Simulation summary

1. HgIn4As4Se in R3m, (11-20) surface, 6.5 Å film: r2SCAN ionization energy 5.24 eV
2. Mg2ZnS2Se(100) surface in Cmc21, 6.0 Å film: LDA ionization energy 5.94 eV
3. Ta2VO6(11-20) surface in P-31m, 5.2 Å film: HSE06 ionization energy 4.80 eV
4. Rb2AgRhCl6, (10-10) slab, about 12 Å thick (on the ordered crystal's own axes), with K for the outermost Rb: HSE06 ionization energy 6.11 eV
5. Pb3SnS4(10-10) surface in R-3m, 3.6 Å film: LDA ionization energy 4.81 eV
6. CsRb2LaF6(010) surface in C2/m, 10.5 Å film: HSE06 ionization energy 8.38 eV
7. GeS2 in Fdd2, (010) surface, 20.7 Å film: HSE06 ionization energy 6.99 eV
8. K2CdSiTe4 in I-42m, (100) surface, 12.7 Å film: LDA ionization energy 5.45 eV
9. Sn2Se3Te in Pmn21, freestanding sheet, 1 layer: HSE06+D3(BJ) (remark: doubtful) ionization energy 5.62 eV
10. CdPSe2S in C2/m, freestanding sheet, 2 layers: HSE06+D3 ionization energy 6.38 eV
11. Sr2HfS4 in Pbam, (100) surface, 10.9 Å film: rev-vdW-DF2 ionization energy 5.37 eV
12. HfTiS4 in C2/m, sheet, 4 layers: r2SCAN+D3(BJ) ionization energy 6.39 eV
13. PdSnSe4 in C2/m, sheet, 4 layers: SCAN+rVV10 ionization energy 5.61 eV
14. MgAgCl3(11-20) surface in R-3, 6.5 Å film: SOGGA ionization energy 6.88 eV
15. GaAl2PSb2(100) surface in Imm2, 8.4 Å film: r2SCAN ionization energy 5.30 eV
16. K2CdSbH(010) surface in P21/m, 9.6 Å film: PBEsol ionization energy 3.43 eV
17. GaAlBi2 in I-42d, (110) surface, 9.0 Å film: MS-B86bl ionization energy 4.14 eV
18. LaYO3 in P6/mmm, (10-11) surface, 12.1 Å film: r2SCAN ionization energy 4.09 eV
19. B2PSb(11-20) surface in R3m, 8.6 Å film: PBEsol ionization energy 4.89 eV
20. Mo3S5Te in Cm, freestanding sheet, 1 layer: optB86b-vdW (remark: doubtful) ionization energy 5.46 eV
21. Sr2Sn in Pnma, (001) surface, 15.0 Å film: HSEsol ionization energy 2.67 eV
22. KAsF6 in C2/m, (001) surface, 8.4 Å film: PBEsol ionization energy 9.96 eV
23. GeSbSe in C2/m, freestanding sheet, 1 layer: vdW-DF3-opt1 ionization energy 4.68 eV
24. MgCd2Cl6 in C2/m, sheet, 3 layers: rVV10 ionization energy 8.01 eV
25. ScSb5Se6Te3 in Cm, sheet, 2 layers: TM (remark: doubtful) ionization energy 4.06 eV
26. GaAl4N5(100) surface in I-4, 7.0 Å film: PBEsol ionization energy 5.70 eV
27. AgNCO in P21/m, sheet, 2 layers: vdW-DF-C09 ionization energy 7.31 eV
28. Ga2PSb(110) surface in I-42d, 12.3 Å film: PBEsol+D3(BJ) ionization energy 4.83 eV
29. Ca3W2N6, (101) slab, about 8 Å thick (on the ordered crystal's own axes): PBEsol ionization energy 4.38 eV
30. Hg3Zn2SeTe4(010) surface in Imm2, 6.6 Å film: PBEsol ionization energy 4.91 eV
31. Fr2ScAgCl6(110) surface in Fm-3m, 11.0 Å film: HSE06 ionization energy 7.64 eV
32. MgHgS2 in Cm, (010) surface, 9.4 Å film: mTASK (remark: doubtful: the cell's symmetry or starting geometry may have kept it from a lower structure) ionization energy 5.92 eV